Calculated properties

CaSr5As4P2 [Amm2] / DFT-HSE06 / mixing enthalpy with respect to P-62m Ca3As2P and P-62m Sr3As2P: 5.009 meV per atom